Calculations on Li3Te2 (P4mm) with hybrid DFT (HSE06) yield a density of states within about 0.2 eV of the Fermi level of 0.312 states/eV per atom.
With DFT-PBEsol, we obtain for ordered Zr2Ge0.5Si0.5 (I422) a density of states within about 0.2 eV of the Fermi level of 0.509 states/eV per atom.
With hybrid DFT (HSE06), we obtain for NiCuSb2 (P-3m1) (biaxially strained by -1% in the (11-20) plane) a density of states within about 0.2 eV of the Fermi level of 0.272 states/eV per atom, a mean Fermi velocity of 9.540 10⁵ m/s, an energy relative to the unstrained cell of 1.921 meV/atom and a mean in-plane stress, positive in tension of -1.728 GPa.
Calculations on SrNiAlGe2 (I4mm) with DFT (r2SCAN) yield a density of states within about 0.2 eV of the Fermi level of 0.327 states/eV per atom, a Drude plasma energy (mean over directions) of 4.615 eV, a Drude plasma energy (in the basal plane) of 4.497 eV, a Drude plasma energy (along c) of 4.843 eV, a resistivity times mean free path, ρλ (mean over directions) of 17.18 10⁻¹⁶ Ω m² and a resistivity times mean free path, ρλ (in the basal plane) of 18.13 10⁻¹⁶ Ω m².
Calculations on SrPdAlSi2 (I-4m2) with BEEF-vdW yield a density of states within about 0.2 eV of the Fermi level of 0.247 states/eV per atom.
Calculations on LaGe (Pnma) (in the ZrGe lattice) with HISS yield a density of states within about 0.2 eV of the Fermi level of 0.562 states/eV per atom.
Calculations on 2H-TaSe2 (shear strain of +1.12% between the [1-100] and [0001] directions) with N12 yield a density of states within about 0.2 eV of the Fermi level of 0.807 states/eV per atom.
With LAK, we obtain for Hf2Si3C4Ge (R3m) (at 6 GPa) a density of states within about 0.2 eV of the Fermi level of 0.272 states/eV per atom.
With DFT-PBEsol, we obtain for TaNbMn (Imma) (in the TaVMn lattice) a density of states within about 0.2 eV of the Fermi level of 1.128 states/eV per atom.
With BEEF-vdW, we obtain for W5Ta4 (C2/m) (in the W5Mo4 lattice) a density of states within about 0.2 eV of the Fermi level of 0.534 states/eV per atom.
With AM05, we obtain for MgY3C (Pm-3m) (+3% [110] uniaxial strain, lateral dimensions fixed) a density of states within about 0.2 eV of the Fermi level of 1.374 states/eV per atom, an energy relative to the unstrained cell of 7.393 meV/atom and a uniaxial stress, positive in tension of 3.343 GPa.
With DFT (r2SCAN), we obtain for TaGe2 (P6422) (on the lattice of TaSi2) (remark: doubtful) a density of states within about 0.2 eV of the Fermi level of 0.323 states/eV per atom.
Calculations on SrCu (R-3m) ([0001] axis strained uniaxially by -3%) with DFT-PBEsol yield a density of states within about 0.2 eV of the Fermi level of 0.566 states/eV per atom, a mean Fermi velocity of 4.686 10⁵ m/s, an energy relative to the unstrained cell of 2.867 meV/atom and a uniaxial stress, positive in tension of -0.953 GPa.
With DFT (r2SCAN), we obtain for Hf2ZrVN4 (P-6m2) a density of states within about 0.2 eV of the Fermi level of 0.533 states/eV per atom.
With TM, we obtain for VS2 (R-3m) (biaxially strained by -0.8% in the (0001) plane) a density of states within about 0.2 eV of the Fermi level of 0.499 states/eV per atom, a mean Fermi velocity of 3.674 10⁵ m/s, a spin polarisation near the Fermi level of 3.80 % and a largest spin moment on one atom of 0.521 μB.
With DFT (LDA), we obtain for MgTaNi2 (P4/mmm) a density of states within about 0.2 eV of the Fermi level of 0.572 states/eV per atom and a mean Fermi velocity of 3.865 10⁵ m/s.